Computed values

| Crystal | Space group | System | Functional | Remark | Formation energy (E_F = E_g/2) [eV] |
|---|---|---|---|---|---|
| In2AsP | I-42d | In vacancy, in the growth that favours it most | r2SCAN+rVV10 with HSE06 band edges | further charges may be stable | 2.62 |
| ordered Mg0.5Zn0.5Se | Pna21 | Zn vacancy, growth conditions giving the lowest defect formation energy | r2SCAN+rVV10 with HSE06 band edges | further charges may be stable | 1.45 |